Simulation summary

GaAsO4 in I41md / DFT-r2SCAN / net moment: 0.00 μB/atom
SrOs4B4 in P42/n / DFT-r2SCAN / net moment: 0.00 μB/atom
Cd2Te3O8 in C2 / DFT-r2SCAN / net moment: 0.00 μB/atom
eta-carbide W6Fe6C / DFT-r2SCAN / net moment: 1.08 μB/atom